Simulation summary

Sr2Rh4GaSb3 (101) (space group P-4m2), outermost layer RhGa, subsurface RhSb / DFT (r2SCAN) / work function: 4.6 eV
Pt5Ga3 (110) (space group Cmmm), outermost layer half a plane of Pt, subsurface Ga / DFT (r2SCAN) / work function: 4.8 eV
Ca2Mn3CuGe4 (space group P-4m2), (001) surface, ending in half a plane of Ca over Ge and 2 Mn / DFT (r2SCAN) / work function: 2.7 eV
Ti4O (001) (space group Pmmm), outermost layer half a plane of Ti2O, subsurface 2 Ti / DFT (r2SCAN) / work function: 3.8 eV
SrCu3Ru4O12 (110) (space group Im-3), outermost layer 2 O, subsurface O / DFT (r2SCAN) / work function: 4.6 eV
Ru3Sn7 (100) (space group Im-3m), outermost layer 2 Sn, subsurface RuSn4 / DFT (r2SCAN) / work function: 4.6 eV
CaZn2Al2 (112) (space group I4/mmm), outermost layer Zn, subsurface CaAl2 / DFT (r2SCAN) / work function: 3.9 eV
kappa-phase Zr9Mo4O3 (10-10), outermost layer 2 Zr, subsurface 4 O / DFT (r2SCAN) / work function: 2.7 eV
BaLa5Te8 (101) (space group I-4), outermost layer half a plane of Te, subsurface La and Te / r2SCAN+rVV10 / work function: 3.5 eV
Sc5MgCo4 (100) (space group P4/mmm), outermost layer MgCo4, subsurface 5 Sc / DFT (r2SCAN) / work function: 3.9 eV
Nb9WO25 (001) (space group C2), outermost layer O, subsurface O / r2SCAN+U / work function: 8.7 eV
Pr9Ga4 (100) (space group I4/m), outermost layer Pr, subsurface Pr and PrGa / DFT (r2SCAN) / work function: 3.0 eV
LuCoC (space group P42/mmc), (103) surface, ending in 0.5 C (out of CoC2) over half a plane of Co and Lu / DFT (r2SCAN) / work function: 4.3 eV
Ca5Ga3 (110) (space group I4/mcm), outermost layer half a plane of Ga, subsurface Ca4Ga2 / DFT (r2SCAN) / work function: 3.4 eV
CuCo4GaS8 (110) (space group F-43m), outermost layer 2 S, subsurface 2 Co / DFT (r2SCAN) / work function: 5.7 eV
FePt2Zn (100) (space group P4/mmm), outermost layer FeZn, subsurface 2 Pt / DFT (r2SCAN) / work function: 3.7 eV